Computed values

rhombohedral Mg$_2$Zn$_3$Al (R-3m), +0.8% biaxial strain in the (0001) plane / PET-OMAD-S (machine-learned potential) / minimum optical phonon frequency ω$_{min}$ at the Γ point (imaginary modes negative): 62.86 cm-1
YCuS2 (P3m1) / DFT (PBEsol) / minimum optical phonon frequency ω$_{min}$ at the Γ point (imaginary modes negative): 95.66 cm-1
rhombohedral Cd$_2$Mg$_5$S$_7$ (R3m) / MACE-MPA-0+D3(BJ) (machine-learned potential) / minimum optical phonon frequency ω$_{min}$ at the Γ point (imaginary modes negative): 24.72 cm-1
cubic Zr$_3$VO (Pm-3m) / DFT (PBEsol) / minimum optical phonon frequency ω$_{min}$ at the Γ point (imaginary modes negative): 151.3 cm-1